At the r2SCAN level, Ga2O3 in C2/m, #12 (β-Ga2O3 structure, b < c < a, β = 104°, uniaxial tensile stress along [010]) (remark: past the first instability in r2SCAN) shows a Ga-O bond length (most elongated bond of this type) under a tensile strain of 10% of 2.235 angstrom, a Ga-O bond length (most elongated bond of this type) under a tensile strain of 12.5% of 2.286 angstrom, a Ga-O bond length (most elongated bond of this type) under a tensile strain of 15% of 2.342 angstrom, a Ga-O bond length (most elongated bond of this type) under a tensile strain of 17.5% of 2.416 angstrom, a Ga-O bond length (most elongated bond of this type) under a tensile strain of 18.8% of 2.452 angstrom and a Ga-O bond length (most elongated bond of this type) under a tensile strain of 20% of 2.492 angstrom.